crystal & case & method & remark & result \\
\hline
Cu on an Al site at the Σ7 (321)[$\bar{1}$11] symmetric tilt grain boundary of CsCl-structured RuAl & solute coverage of one atom per 1.00 nm² & DFT-PBEsol & not checked against measurements & segregation energy from a substitutional site in bulk RuAl (negative if bound) (most stable site) -0.41 eV \\
Co_Ru substitutional defect at the coincidence-site interface of RuAl(110) and TiN(111) with Ti termination of TiN & solute on the most open Ru site, one per 1.64 nm², 13:21 cell match, 11.3° rotation, TiN strain 1.7% and -1.2% & DFT-r2SCAN & not checked against measurements; an idealized interface, with no sites tried inside the TiN & segregation energy from a substitutional site in bulk RuAl (negative if bound) 0.36 eV \\